DFT results

Crystal, Symmetry, Theory, Mean atomic volume [Å³ per atom]
Al6PAs5, P3m1, PBEsol, 22.5